DFT results

Q: What does PBE0-D3(BJ)/SMD//B3LYP-D4 with no outer waters give for the aqueous equilibrium [CrO3F]⁻ + HF ⇌ [CrO2F2(OH)]⁻ (remark: not checked against measurements, and ωB97M-V/SMD's mean absolute error on binding constants is 8.1 log units)?
A: The common logarithm of the reaction equilibrium constant at 25 °C is -12.6.

Q: What does r2SCAN molecular dynamics give for one impact of a neutral 25 eV Ar atom on rearranged form of amorphous SiO2 with F (incident along the normal, aimed at a point 0.1 Å from the middle of the widest gap between the top atoms, on a line that passes 1.84 Å from F 0.5 Å below the top and 1.56 Å from O 1.2 Å below the top, slab at 0 K, depths below the host's highest atom, negative above it) (remark: one trajectory, not a mean; a learned potential made the glass)?
A: The instantaneous separation r between the projectile and its nearest neighbour at 39.8 fs is 2.41 Å, the instantaneous separation r between the projectile and its nearest neighbour at 47 fs is 2.13 Å, the instantaneous separation r between the projectile and its nearest neighbour at 55.6 fs is 1.73 Å, the instantaneous separation r between the projectile and its nearest neighbour at 118 fs is 2.68 Å, the instantaneous separation r between the projectile and its nearest neighbour at 224.2 fs is 2.87 Å and the instantaneous separation r between the projectile and its nearest neighbour at 335.9 fs is 2.87 Å.

Q: What does transition-state theory on rev-vdW-DF2//r2SCAN+rVV10 give for the reaction Br* + H* → HBr(g) (recombinative desorption) at two neighbouring rebonded atoms at a step's foot (Si-Br and Ge-H) on otherwise chlorine-terminated Si(001) 2x1 surface with rebonded SB-type steps (4.73 nm² cell) (remark: r2SCAN+rVV10 missed its lab check on barriers; the products lie above the transition state; the saddle may be that of another motion)?
A: The lg(k/s⁻¹) at 400 °C is -1.1, the lg(k/s⁻¹) at 600 °C is 2.4, the lg(k/s⁻¹) at 800 °C is 4.6 and the lg(k/s⁻¹) at 1000 °C is 6.1.

Task: estimate the HSE06-D3(BJ)//r2SCAN+rVV10 result for the reaction Mo(C6H6)* + H2 → MoH(C6H6·H)* on amorphous Si3N4 with 4.3 NH2 and 4.3 NH per nm², carrying the product of Mo(C6H6)2 → Mo(C6H6)* + C6H6 (1.16 nm² cell) (remark: not checked against measurements; its edge-sharing tetrahedra may be unusually reactive; its electronic state is in doubt; one patch of a glass that a learned potential made; the precursor's own reaction is doubtful; the slab has a lower form).
Answer: energy of the adsorbed products relative to the separated reactants, with surface annealing 0.02 eV

Q: What does DFT-PBEsol give for GaAs [F-43m] (in compression along [100], other stresses relaxed)?
A: The compressive true stress σ$_{true}$ at 12% compressive strain is 6.91 GPa, the compressive true stress σ$_{true}$ at 14% compressive strain is 7.36 GPa, the compressive true stress σ$_{true}$ at 16% compressive strain is 7.55 GPa, the compressive true stress σ$_{true}$ at 18% compressive strain is 7.62 GPa and the compressive true stress σ$_{true}$ at 20% compressive strain is 7.43 GPa.

Q: What does DFT-r2SCAN give for Al$_{0.67}$Sc$_{0.33}$N (wurtzite), Ge content 18.8% of cation sites, compensating cation vacancies 6.25% of cation sites (stress-free, one quasi-random Al20Sc16Ge9N48 cell, single domain) (remark: not checked against measurements)?
A: The stiffness coefficient C11 is 267 GPa, the stiffness coefficient C12 is 128 GPa, the stiffness coefficient C13 is 107 GPa, the stiffness coefficient C33 is 190 GPa and the stiffness coefficient C44 is 93 GPa.

Task: estimate the DD-PBE0 result for a V_O+2H complex in a-InGaZnO (In:Ga:Zn = 1:3:6) (mean over sites) (remark: a learned potential made the glass; not checked against measurements).
Answer: ΔE$_{r}$ per H, empty vacancy (charge 0) + H$_{2}$(g) → filled vacancy (charge 0), Fermi level at the conduction-band minimum, negative = exothermic 0.02 eV and ΔE$_{r}$ per H, empty vacancy (charge +2) + H$_{2}$(g) → filled vacancy (charge 0), Fermi level at the conduction-band minimum, negative = exothermic -0.65 eV

Task: estimate the r2SCAN on r2SCAN+rVV10 geometries result for a (111) slab in vacuum with 5 cation layers cleaved from bulk cubic ZrO$_{2}$ (space group P-43m) (with 1 HF taken up on each face per 45 Å² cell) (remark: not checked against measurements; the film left that phase as it relaxed, and what it became depends on the search).
Answer: slab energy in excess of the bulk crystal and free HF at 0 K, divided by the total area of both surfaces 0.315 J m⁻² and ΔE vs. bulk m-phase (P21/c) and free HF at 0 K 200.8 meV per cation

Task: estimate the DFT-HSE06 result for an O vacancy near the Al$_{2}$O$_{3}$/4H-SiC(0001) interface (4.3 Å into the amorphous Al2O3 from interface 2, the C face, (000-1), of 4H-SiC against Al2O3, at a site bonded to 3 Al) (remark: one site in one model).
Answer: total spin magnetization in charge state +1 1 μB, d(Al–Al), shortest across the vacancy in the +1 charge state 2.81 Å and largest Hirshfeld-projected spin on any one atom, an Al atom, charge state +1 0.35 μB

Task: estimate the r2SCAN + spin-orbit coupling + Boltzmann transport with a constant mean free path result for orthorhombic LaNiSi$_{2}$ [Cmcm, No. 63] (r2SCAN structure, axes c < a < b) (remark: the same calculation in r2SCAN missed its lab check; so anisotropic that a polycrystal's value can lie far from the mean).
Answer: weak-field ordinary Hall coefficient at 295 K with the magnetic field along the a axis 3.44 ×10⁻¹⁰ m³/C, ordinary Hall effect (OHE) coefficient in a weak b-axis magnetic field at 295 K (negative for electrons) 0.292 ×10⁻¹⁰ m³/C, ordinary weak-field Hall coefficient at 295 K with the field along the c axis (negative for electron-like carriers) 2.00 ×10⁻¹⁰ m³/C and directionally averaged low-field Hall coefficient R$_{0}$ at T = 295 K 1.91 ×10⁻¹⁰ m³/C

Task: estimate the DFT-PBEsol result for Pt_3 adsorbed on pristine β-Mo$_{2}$N(001) (lowest flat-lying form) (remark: the flat form isn't level).
Answer: shortest Pt-Pt distance in the cluster 2.51 Å, shortest distance to a surface Mo atom 2.54 Å, net Bader charge of the cluster -1.69 e, cluster net spin magnetic moment from Hirshfeld analysis 0.0 μB and energy to detach the cluster from the support with its shape held frozen (positive if bound) 11.67 eV

Q: What does DFT-r2SCAN give for S_Cu at the (111) intrinsic stacking fault in cubic Cu [Fm-3m, No. 225]?
A: The Bader charge on S at the site closest to the fault plane is -0.75 e, the nearest-neighbour distance of S at the site closest to the fault plane is 2.524 Å, the QTAIM charge of S at a site remote from the fault is -0.75 e, the d$_{NN}$(S) far from the fault is 2.557 Å and the defect relaxation volume away from the fault, in the bulk-like region is 4.0 Å³.

Task: estimate the ωB97M-V//ωB97X-D3(BJ) result for gaseous Ge(NMe2) (name: (dimethylamido)germanium) (remark: a ground state's spin is unsure).
Answer: Ge 4p component of the MO hosting the attached electron after geometry relaxation of the anion 86 %, N 2p component of the MO hosting the attached electron after geometry relaxation of the anion 8 % and root-mean-square (RMS) radius of the orbital occupied by the extra electron in the geometry-optimized anion 2.3 Å

Task: estimate the B2GP-PLYP-D3(BJ)//ωB97X-D3(BJ) result for the gas-phase ion-pair formation e⁻ + Cu(OH)2 → Cu(OH)⁺ + OH⁻ + e⁻ (remark: not checked against measurements).
Answer: minimum energy thermochemically required for the reaction at 0 K 9.99 eV

Q: What does HSE06 on r2SCAN geometries give for a Ga atom (bonded to 4 O; 3.85 Å from the defect) at an O vacancy (charge 0; the missing O was bonded to 3 In and 1 Ga; nearest metals In at 1.3 Å, Ga at 2.0 Å, In at 2.4 Å, In at 2.5 Å and Zn at 3.1 Å) in amorphous multicomponent oxide with In, Ga and Zn cations in a mole ratio of 1:2:1 (remark: such values missed their lab check; a learned potential made the glass)?
A: The gallium-71 quadrupolar coupling C_Q is 13.6 MHz.

Q: What does r2SCAN + Landauer transport give for Al-site Ni in the Σ5 (310)/[001] symmetric tilt GB of NiAl with the CsCl structure (1.29 solute atoms per nm²) (remark: this method missed its lab check on pure metals' clean boundaries; may not be converged)?
A: The solute-induced increase in specific grain boundary resistance is -0.017 fΩ m², the AR is 0.557 fΩ m², the average reflection probability R is 35.8 % and the ballistic Landauer conductance per unit area is 0.6426 ×10¹⁵ S/m².

Q: What does DFT-HSE06 give for V_In–H complex near the a-Al$_{2}$O$_{3}$/a-In$_{3}$GaZn$_{2}$O$_{8}$ interface (2.3 Å into the amorphous In3GaZn2O8 from interface 1) (remark: one site in one model; shallow levels aren't counted; the passivant doesn't stay bonded at the defect; the defect moves or rebonds away from this site; includes a wider rearrangement of the stack; its depth differs with its charge)?
A: The energetically favored charge state with the Fermi level at the top of the valence band of amorphous In$_{3}$GaZn$_{2}$O$_{8}$ is 3 e and the charge state of lowest formation energy at the conduction band minimum of amorphous In$_{3}$GaZn$_{2}$O$_{8}$ is -2 e.

Task: estimate the r2SCAN+rVV10 result for a free-standing (01-11) film of 6 cation layers cut from hexagonal (P-3m1) La2O3 (indexed on a 3.9 × 3.9 × 6.1 Å cell, 2×1 cell, with 3 HCl taken up on each face per 55 Å² cell) (remark: not checked against measurements; sensitive to the arrangement of H).
Answer: layer-averaged bond length for cation layer 1 (layer 1 at the face with the higher vacuum level) 2.548 Å, layer-averaged bond length for cation layer 2 (layer 1 at the face with the higher vacuum level) 2.448 Å, layer-averaged bond length for cation layer 3 (layer 1 at the face with the higher vacuum level) 2.450 Å, layer-averaged bond length for cation layer 4 (layer 1 at the face with the higher vacuum level) 2.451 Å, layer-averaged bond length for cation layer 5 (layer 1 at the face with the higher vacuum level) 2.448 Å and layer-averaged bond length for cation layer 6 (layer 1 at the face with the higher vacuum level) 2.549 Å

Task: estimate the HSE06 (relaxed in HSE06) result for a self-trapped-hole peroxide center with net charge +2 in amorphous In-Ga mixed oxide ([In]:[Ga] = 1:1) (on atoms within a few Å of an O site at the top of the valence band, originally bonded to Ga at 1.87 Å, In at 2.04 Å, In at 2.23 Å) (remark: a learned potential made the glass; not checked against measurements, and a related check on crystals missed; one site in one model; a lower form of another sort isn't counted).
Answer: effective electron correlation energy (U) -0.80 eV

Q: What does CCSD(T)//PBE0-D3(BJ) give for the gas-phase reaction [Ag(OMe)]2 → 2 Ag(OMe) (remark: not checked against measurements)?
A: The reaction enthalpy for dissociation at 298 K is 178.1 kJ/mol.

Q: What does r2SCAN+rVV10 give for one Cs atom on free-standing graphene with a single C vacancy (where it lands, in a periodic sheet of 71 atoms)?
A: The electron work function at the surface on the atom's side is 2.87 eV.

Q: What does scalar-relativistic PBE0 give for the Ge–Sn pair (neutral atoms, isolated) (lowest electronic state found, spin-unrestricted) (remark: unlike r2SCAN's)?
A: The number of spin-up minus spin-down electrons with the atoms 0.4 Å apart is 2.

Q: What does DFT-PBEsol give for the 180° domain wall parallel to (31-40) in BeO (wurtzite, P6_3mc) (an IDB* with a kink every 3½ cells, whose step moves those kinks, at -4% biaxial strain across the polar axis) (remark: not checked against measurements)?
A: The domain wall energy is 296 mJ/m², the Peierls barrier of the domain wall per unit area is 181.7 mJ/m² and the polarisation difference between the two domains separated by the wall is 275.1 μC/cm².

Task: estimate the HSE06 (relaxed in HSE06) result for O interstitial in amorphous In-Ga-Zn-O (In:Ga:Zn = 2:1:1) (at a site where it rests at charge 0 as a peroxide ion, with O bonded to In at 2.25 Å, In at 2.38 Å, In at 2.43 Å, and O bonded to In at 2.27 Å, Ga at 2.34 Å, In at 2.47 Å, Fermi level at the conduction band minimum, against ½O2) (remark: a learned potential made the glass; not checked against measurements, and a related check on crystals missed; one site in one model).
Answer: formation energy at charge 0 0.73 eV

Q: What does rev-vdW-DF2//r2SCAN+rVV10 give for the reaction In* + 3 F* + 2 CO(g) → In vacancy + InF3(CO)2(g) at a top In atom (originally bonded to 6 F) on (01-12) InF$_{3}$ (1.17 nm² cell) (remark: not checked against measurements)?
A: The overall reaction energy per atom removed is 3.48 eV.

Q: What does DFT-r2SCAN give for cubic RuAl [Pm-3m, No. 221] (under a constant hydrostatic pressure of 4 GPa, in shear on (110) along [001], other stresses relaxed, stress and strain counted from the hydrostatic state) (remark: run without spin, though a magnetic state lies lower at the highest stress; past the first instability in r2SCAN)?
A: The strain enthalpy at 21% shear strain is 208.5 meV/atom, the strain enthalpy at 24.5% shear strain is 264.4 meV/atom, the strain enthalpy at 28% shear strain is 319.1 meV/atom and the strain enthalpy at 31.5% shear strain is 372.6 meV/atom.

Task: estimate the transition-state theory on optB88-vdW//r2SCAN+rVV10 result for the reaction pyridine → C5H4N* + H* (by C-H scission) on bare Mo(110) surface (1.12 nm² cell, gas at 10 Pa) (remark: r2SCAN+rVV10 missed its lab check on sticking probabilities; assumes that the H is carried off).
Answer: log10(net TOF / s⁻¹) at 150 °C, without competing reactions 4.4, log10(net TOF / s⁻¹) at 250 °C, without competing reactions 4.4, log10(net TOF / s⁻¹) at 350 °C, without competing reactions 4.4 and log10(net TOF / s⁻¹) at 450 °C, without competing reactions 4.3

Q: What does RPBE//rev-vdW-DF2 give for cyclo-CCHCHCHCH adsorbed on Ir(211) (remark: the same calculation in rev-vdW-DF2 missed its lab check)?
A: The formation energy relative to CH$_{4}$(g) and H$_{2}$(g) is 6.07 eV.

Q: What does binary-encounter-Bethe (BEB) theory on Hartree-Fock orbitals with an ωB97M-V threshold give for gaseous IrClBr2 (name: dibromochloroiridium) (remark: not checked against measurements; Hartree-Fock's electronic state may differ from DFT's)?
A: The ionization rate constant K$_{iz}$ for Maxwellian electrons at T$_{e}$ = 2 eV is 3.1e-16 m³/s, the ionization rate constant K$_{iz}$ for Maxwellian electrons at T$_{e}$ = 3 eV is 2.9e-15 m³/s, the ionization rate constant K$_{iz}$ for Maxwellian electrons at T$_{e}$ = 5 eV is 2e-14 m³/s and the ionization rate constant K$_{iz}$ for Maxwellian electrons at T$_{e}$ = 10 eV is 1.1e-13 m³/s.

Task: estimate the r2SCAN+rVV10//PBE0-D3(BJ) result for the gas-phase reaction Al(EtCp)(CH3)2 → AlH(CH3)2 + cyclo[C(CHCH3)CHCHCHCH] (remark: the same calculation in ωB97M-V missed its lab check on main-group barriers; the saddle lies below the separated products; a bond opens before this saddle, over an unknown barrier).
Answer: one-step enthalpy of activation, 298 K 150.2 kJ/mol

Q: What does DFT-PBEsol give for polar orthorhombic (Pca2_1) ZrO$_{2}$, La on 6.25% of cation sites, Al on 6.25% of cation sites, compensating O vacancies on 3.12% of O sites (stress-free, one quasi-random Zr28La2Al2O62 cell, uniform polarization reversal with the polar and spacer layers swapping roles) (remark: the same calculation in r2SCAN+rVV10 missed its lab check; the polar phase is strongly distorted; includes an atom's hop to another site; real films switch at far lower fields)?
A: The ideal coercive field from the steepest point of the switching energy profile, forward is 8.9 MV/cm and the ideal coercive field from the steepest point of the switching energy profile, backward is 7.6 MV/cm.

Task: estimate the LAK on r2SCAN geometries result for an In atom (bonded to 6 O at 2.10 to 2.51 Å) in amorphous multicomponent oxide with In, Ga and Zn cations in a mole ratio of 3:1:1 (defect-free, quenched sample 4) (remark: such values missed their lab check, which had only other elements; a learned potential made the glass).
Answer: QCC C_Q for In-115 182 MHz